DFT results

Formula, System, Functional, Remark, C_Q (e²qQ/h) of ⁷¹Ga [MHz]
amorphous indium gallium zinc oxide with an atomic ratio of In:Ga:Zn = 1:4:1, "Ga atom (bonded to 5 O at 1.83 to 2.17 Å) (the lower in coupling of 2 such), defect-free, melt-quenched sample 7", HSE06 on r²SCAN geometries, such values missed their lab check; a learned potential made the glass, 18.5